{"compound": "scandium aluminum nitride ScAl3N4", "space_group": "Cm, no. 8", "system": "point defect Ag_i", "method": "r2SCAN", "remark": "with the framework broken", "binding energy of one added Ag atom [eV]": -6.53}
{"compound": "intermetallic MgPt5", "space_group": "Cmmm, no. 65", "system": "point defect Ag_i", "method": "r2SCAN", "remark": "with one Pt atom pushed out of its site, with the framework broken", "binding energy of one added Ag atom [eV]": -5.18}
{"compound": "Sr2ZnGe2O7", "space_group": "P-421m", "system": "interstitial Ag", "method": "r2SCAN", "binding energy of one added Ag atom [eV]": -3.02, "volume that one added Ag atom takes up [Å³]": 13.9, "change of the cell's net moment with one Ag atom added [μB]": 0.00}
{"compound": "IrN2", "space_group": "P21/c", "system": "interstitial Ag", "method": "r2SCAN", "remark": "may include the filling of a band, with the framework broken", "binding energy of one added Ag atom [eV]": -11.01}
{"compound": "Ca2Mg(PO4)2", "space_group": "P2_1/c, no. 14", "system": "point defect Ag_i", "method": "r2SCAN", "binding energy of one added Ag atom [eV]": -4.12, "volume that one added Ag atom takes up [Å³]": 22.1, "change of the cell's net moment with one Ag atom added [μB]": 1}
{"compound": "magnesium zinc telluride Mg2ZnTe3", "space_group": "Cc, no. 9", "system": "point defect Ag_i", "method": "r2SCAN+rVV10", "remark": "may include the filling of a band", "binding energy of one added Ag atom [eV]": -2.23}
{"compound": "CdZn4Te4S", "space_group": "Imm2, no. 44", "system": "point defect Ag_i", "method": "r2SCAN+rVV10", "remark": "may include the filling of a band", "binding energy of one added Ag atom [eV]": -2.31}
{"compound": "GaAl3O6", "space_group": "R-3", "system": "interstitial Ag", "method": "r2SCAN", "binding energy of one added Ag atom [eV]": -9.89, "volume that one added Ag atom takes up [Å³]": 23.3, "change of the cell's net moment with one Ag atom added [μB]": 1}